Compound, Space group, Case, Functional, Result
CoFeNi, Pmc21, 2/2 superlattice, DFT (PBE), electronic density of states near the Fermi level (within about 0.4 eV) 1.135 states/eV per atom; spin polarisation in the vicinity of the Fermi level -50.72 %; max. atomic spin moment ms 2.452 Bohr magnetons
FeNiPt2, P4/mmm, -, PW91, electronic density of states near the Fermi level (within about 0.4 eV) 0.861 states/eV per atom; spin polarisation in the vicinity of the Fermi level -50.21 %; max. atomic spin moment ms 3.227 Bohr magnetons
Ge3Ni4Si, Pm, -, r2SCAN meta-GGA, electronic density of states near the Fermi level (within about 0.4 eV) 0.288 states/eV per atom
CHf3N, R32, -, DFT (PBEsol), electronic density of states near the Fermi level (within about 0.4 eV) 0.552 states/eV per atom